When the reaction Si-N + HF → Si-F + H-N of one molecule with one Si-N bond in hydrogenated amorphous silicon carbonitride (SiCN:H) with 21% H (modelled as Si46N32C26H28) (at one 1.73 Å bond picked as typical, with the attacked Si bonded to 2 N and 2 C, and the leaving N to 3 Si at angles of 121° and 122° to the bond, in the product) is calculated with r2SCAN+rVV10 (remark: the glass is a bond-switching model; the attacked bond doesn't fully break), the internuclear distance r between the attacked silicon and the leaving nitrogen is 1.85 Å, the Si–F_mol distance at the attacked Si is 1.76 Å, the separation between the incoming molecule's F and the transferred H is 2.25 Å and the internuclear distance r from the migrating H to the leaving-group N is 1.03 Å.